Ba8Sr7Rh(O2)16 in P1 by DFT (r2SCAN) -> formation enthalpy -1.94 eV per atom